DFT results

1. amorphous HfO2 on amorphous In2O3, In vacancy with added 3 H (charge +2; 3.5 Å into the amorphous In2O3 from the interface; nearest its centre are H at 1.0 Å, O at 1.5 Å and H at 1.6 Å) in a stack: PBEsol on HSE06 geometries (remark: atoms' shifts narrowly missed their lab check; one small model of the interface; includes a wider rearrangement of the stack) initial-state In 3d binding-energy shift caused by the defect (one atom 3.2 Å from the defect's centre, the higher in value of 2 sorts there) 0.27 eV, initial-state In 3d binding-energy shift caused by the defect (one atom 3.4 Å from the defect's centre) 0.26 eV, initial-state O 1s binding-energy shift caused by the defect (one atom 3.5 Å from the defect's centre) 2.60 eV, initial-state In 3d binding-energy shift caused by the defect (one atom 3.5 Å from the defect's centre, the lower in value of 2 sorts there) -0.11 eV, initial-state In 3d binding-energy shift caused by the defect (one atom 3.5 Å from the defect's centre, the higher in value of 2 sorts there) 0.29 eV, initial-state In 3d binding-energy shift caused by the defect (one atom 3.6 Å from the defect's centre) 0.26 eV
2. amorphous InGaZn4O7 with an amorphous Al2O3 overlayer, interstitial H (charge +1; 2.1 Å into the amorphous InGaZn4O7 from the interface; nearest its centre are H at 0.0 Å, O at 1.0 Å and O at 2.4 Å) in a stack: PBEsol on HSE06 geometries (remark: atoms' shifts narrowly missed their lab check; one small model of the interface) initial-state In 3d binding-energy shift caused by the defect (one atom 2.6 Å from the defect's centre) 0.41 eV, initial-state In 3d binding-energy shift caused by the defect (one atom 2.7 Å from the defect's centre) 0.42 eV, initial-state Al 2p binding-energy shift caused by the defect (one atom 2.9 Å from the defect's centre) 0.29 eV, initial-state O 1s binding-energy shift caused by the defect (one atom 2.9 Å from the defect's centre, the lower in value of 2 sorts there) 0.17 eV, initial-state O 1s binding-energy shift caused by the defect (one atom 2.9 Å from the defect's centre, the higher in value of 2 sorts there) 0.28 eV, initial-state O 1s binding-energy shift caused by the defect (one atom 3.0 Å from the defect's centre, the lower in value of 2 sorts there) 0.21 eV